DFT results

At the PBE level, Sr₂HfNbO₆ (P4/mmm) shows a density of electronic states g(E) within roughly 0.2 eV on either side of the Fermi level of 0.243 states/eV per atom.
At the r2SCAN level, LiNbNCl (P-6m2) shows a density of electronic states g(E) within roughly 0.2 eV on either side of the Fermi level of 0.474 states/eV per atom.
At the rev-vdW-DF2 level, Ru$_3$Ir (Pmm2, No. 25) (+1.5% equibiaxial strain in (010), other strain components zero) shows a density of electronic states g(E) within roughly 0.2 eV on either side of the Fermi level of 0.837 states/eV per atom and a mean Fermi velocity ⟨v$_F$⟩ of 5.666 10⁵ m/s.
According to PBE+D3(BJ), HfZrVTe$_6$ (P3m1, No. 156) (+4.5% axial strain along [1-100] at fixed cross-section) has a density of electronic states g(E) within roughly 0.2 eV on either side of the Fermi level of 0.492 states/eV per atom, a spin polarisation of the electronic states near the Fermi level of 42.36 %, a largest single-site spin moment (m$_{max}$) of 1.439 μ_B and an axial stress under uniaxial loading (tensile positive) of 2.923 GPa.
According to WC, WNb$_2$ (Fmmm, No. 69) (at the lattice parameters of WMo$_2$) has a density of electronic states g(E) within roughly 0.2 eV on either side of the Fermi level of 0.724 states/eV per atom and a mean Fermi velocity ⟨v$_F$⟩ of 6.811 10⁵ m/s.
In experiments on Mn3AlC (Pm-3m), the ordered moment is 1.25 μB (perovskite type, for Mn). At the WC level, Mn$_3$AlC (Pm-3m, No. 221) shows a density of electronic states g(E) within roughly 0.2 eV on either side of the Fermi level of 0.719 states/eV per atom, a spin polarisation of the electronic states near the Fermi level of -36.66 % and a largest single-site spin moment (m$_{max}$) of 1.234 μ_B.
According to PBE, Li$_2$F (P-3m1, No. 164) (at the lattice parameters of Ag$_2$F) has a density of electronic states g(E) within roughly 0.2 eV on either side of the Fermi level of 0.145 states/eV per atom, a single-crystal elastic constant C11 of 26.01 GPa, a single-crystal elastic constant C12 of 31.18 GPa, a single-crystal elastic constant C13 of -13.60 GPa, a single-crystal elastic constant C33 of 37.34 GPa and a single-crystal elastic constant C44 of -0.97 GPa.
According to PBEsol, TaNiSi$_2$ (Pmn2$_1$, No. 31) has a density of electronic states g(E) within roughly 0.2 eV on either side of the Fermi level of 0.524 states/eV per atom.
At the r2SCAN level, Ta$_3$NbRu$_4$ (Pmmm, No. 47) (at p = 3 GPa) shows a density of electronic states g(E) within roughly 0.2 eV on either side of the Fermi level of 0.789 states/eV per atom.
At the PBE+D3(BJ) level, cubic SnP (+4.5% uniaxial deformation along [001]) shows a density of electronic states g(E) within roughly 0.2 eV on either side of the Fermi level of 0.346 states/eV per atom, a mean Fermi velocity ⟨v$_F$⟩ of 12.63 10⁵ m/s, a strain energy E$_s$ of 19.73 meV/atom and an axial stress under uniaxial loading (tensile positive) of 6.062 GPa.
According to optB88-vdW, Ta$_2$RuN$_3$ (P-6, No. 174) (at the lattice parameters of Ta$_2$NbN$_3$) has a density of electronic states g(E) within roughly 0.2 eV on either side of the Fermi level of 0.714 states/eV per atom.
According to r2SCAN, SrPbTiSnSe$_6$ (F-43m, No. 216) has a density of electronic states g(E) within roughly 0.2 eV on either side of the Fermi level of 0.450 states/eV per atom.
At the optB86b-vdW level, Ir$_2$PtPdSi$_4$ (Pm, No. 6) (-1.6% equibiaxial strain in (001)) shows a density of electronic states g(E) within roughly 0.2 eV on either side of the Fermi level of 0.177 states/eV per atom.
According to rVV10, AuScO$_2$ (P4/mmm, No. 123) has a density of electronic states g(E) within roughly 0.2 eV on either side of the Fermi level of 0.610 states/eV per atom and a mean Fermi velocity ⟨v$_F$⟩ of 2.470 10⁵ m/s.
At the LDA level, VSnSe4 (P-3m1) (+1.5% biaxial strain in the (0001) plane) shows a density of electronic states g(E) within roughly 0.2 eV on either side of the Fermi level of 0.533 states/eV per atom, a spin polarisation of the electronic states near the Fermi level of 74.18 % and a largest single-site spin moment (m$_{max}$) of 1.464 μ_B.
According to SCAN, rock salt HfN (Fm-3m, No. 225) (at p = 1.5 GPa) has a density of electronic states g(E) within roughly 0.2 eV on either side of the Fermi level of 0.290 states/eV per atom and a mean Fermi velocity ⟨v$_F$⟩ of 11.38 10⁵ m/s.
According to PBE, Ga$_3$AlN$_2$As$_2$ (Cmm2, No. 35) has a density of electronic states g(E) within roughly 0.2 eV on either side of the Fermi level of 0.125 states/eV per atom.
At the r²SCAN+rVV10 level, D022 VAl$_3$ (+3.6% equibiaxial strain in (001), other strain components zero) shows a density of electronic states g(E) within roughly 0.2 eV on either side of the Fermi level of 0.233 states/eV per atom, a mean Fermi velocity ⟨v$_F$⟩ of 1.941 10⁵ m/s, a strain energy E$_s$ of 36.81 meV/atom and a mean biaxial stress (tension positive) of 10.52 GPa.
According to LDA, a sheet of NbSnSe2Te2 (+1.2% biaxial strain in its plane) has a density of electronic states g(E) within roughly 0.2 eV on either side of the Fermi level of 0.430 states/eV per atom.
According to RPBE, Hf$_2$Pd (I4/mmm, No. 139) has a density of electronic states g(E) within roughly 0.2 eV on either side of the Fermi level of 0.711 states/eV per atom and a mean Fermi velocity ⟨v$_F$⟩ of 4.147 10⁵ m/s.
At the vdW-DF-C09 level, MnHg2Ga2 (Fmmm) (remark: not the ground state) shows a density of electronic states g(E) within roughly 0.2 eV on either side of the Fermi level of 0.528 states/eV per atom, a spin polarisation of the electronic states near the Fermi level of -88.11 % and a largest single-site spin moment (m$_{max}$) of 1.253 μ_B.
At the PBE level, RhCu$_2$Al$_6$ (C2/m, No. 12) (+2% axial strain along [100] at fixed cross-section) (remark: doubtful) shows a density of electronic states g(E) within roughly 0.2 eV on either side of the Fermi level of 0.277 states/eV per atom.
According to PBE, PdAgCuSb (P3m1) has a density of electronic states g(E) within roughly 0.2 eV on either side of the Fermi level of 0.403 states/eV per atom.
According to WC, Ru6GeSi (R-3m) has a density of electronic states g(E) within roughly 0.2 eV on either side of the Fermi level of 1.193 states/eV per atom.